First-principles data

tetragonal AgCuAl2Te4 [I-4], (102) slab
functional: r2SCAN+rVV10
γ_surf: 0.52 J/m2

TiWMn2 [Fm-3m]
functional: r²SCAN
mean energy for a set of vacant lattice sites: 2.47 eV

hexagonal PdXe35 [P-6m2], (11-20) slab
functional: r2SCAN+rVV10
remark: perhaps lowered by a distortion
γ_surf: 0.04 J/m2

monoclinic Ba7CuFe8As16O44 [Pm]
functional: r2SCAN+U
E_f: -1.89 eV atom⁻¹

ZrTiSe4 [P2/m]
functional: r2SCAN+rVV10
net spin moment: 0.00 μ_B/atom

orthorhombic BiAlO3 [Pmc21]
functional: r²SCAN
energy separation to the next conduction band at the CBM: 2.29 eV
smallest separation ΔE_min to the next band for near-edge hole states: 0.20 eV
smallest principal effective mass of holes: 0.45 m0
highest hole effective mass in any crystal direction: 2.29 m0
energy separation between the VBM and the opposite-spin valence band edge: 0.00 eV
vertical energy spacing from the valence band edge to the next band below: 0.43 eV

monoclinic Ba4Mn3Po(PO4)8 [C2/m]
functional: r2SCAN+U
calculated density: 4.23 g/cm^3
E_hull (compound itself excluded from the hull): 24 meV/atom

cubic NiGe2F6 [Pa-3], ion: F, by: vacancy, directions: 3
functional: a search for hops corrected in HSE06 (with a learned potential, which alone relaxed some or all structures)
remark: here with no correction for the supercell's size
HSE06 hybrid-functional 3D percolation barrier for fluorine vacancy hopping: 0.29 eV

triclinic ordered Ba0.25Sr0.75BeF4 [P1]
functional: r²SCAN
calculated density: 3.89 g/cm^3
E_hull (compound itself excluded from the hull): 10 meV/atom
cohesive energy (E_coh): 5.45 eV atom⁻¹

BeSiAs2 [Pna21]
functional: HSE
theoretical band-gap energy: 1.53 eV

orthorhombic FeGaSiO5 [Pnma]
functional: r²SCAN
shear modulus of elasticity: 66 GPa
Young's modulus: 172 GPa

cubic La4ZnTe3 [Pm-3m]
functional: r2SCAN+rVV10
mean atomic volume: 33.1 Å³ per atom